Calculated properties

We ran DFT (r2SCAN) on the 84 O atoms in amorphous In-Zn mixed oxide with a molar In-to-Zn ratio of 1:2 (defect-free, quenched sample 7) (remark: not checked against measurements; a learned potential made the glass) and found that its standard deviation over atoms of the initial-state O 1s shift is 0.25 eV, its lowest initial-state O 1s binding-energy shift (relative to their mean) is -0.63 eV and its highest initial-state O 1s binding-energy shift (relative to their mean) is 0.58 eV.